HSE06-D3(BJ)//r2SCAN+rVV10 predicts that a neutral N atom on As's site in clean (110) surface of AlAs (periodic surface cell, 1.36 nm²) (remark: r2SCAN+rVV10 missed its lab check) has a ΔE_seg from layer 6 to the surface layer, negative when the atom prefers the surface layer of -0.56 eV, a segregation energy from the sixth atomic layer to the second atomic layer, negative if favourable of -0.40 eV, an E_seg(6→3), negative = favourable of 0.09 eV and a layer-6-to-layer-4 segregation energy, negative values favour segregation of -0.05 eV.
r2SCAN+rVV10 gives a neutral Sn atom on Al's site in clean (110) surface of AlAs (periodic surface cell, 1.36 nm²) (remark: this method missed its lab check) a ΔE_seg from layer 6 to the surface layer, negative when the atom prefers the surface layer of -1.17 eV, a segregation energy from the sixth atomic layer to the second atomic layer, negative if favourable of -0.41 eV, an E_seg(6→3), negative = favourable of -0.32 eV and a layer-6-to-layer-4 segregation energy, negative values favour segregation of -0.22 eV.
HSE06-D3(BJ)//r2SCAN+rVV10 predicts that a neutral Ge atom on Al's site in clean AlAs(110) (1.36 nm² cell) (remark: r2SCAN+rVV10 missed its lab check) has a ΔE_seg from layer 6 to the surface layer, negative when the atom prefers the surface layer of -1.03 eV.
rev-vdW-DF2//r2SCAN+rVV10 predicts that a neutral Al atom on Ga's site in clean GaP(110) (1.25 nm² cell) (remark: r2SCAN+rVV10 missed its lab check) has a ΔE_seg from layer 6 to the surface layer, negative when the atom prefers the surface layer of 0.23 eV, a segregation energy from the sixth atomic layer to the second atomic layer, negative if favourable of -0.02 eV, an E_seg(6→3), negative = favourable of 0.01 eV and a layer-6-to-layer-4 segregation energy, negative values favour segregation of 0.00 eV.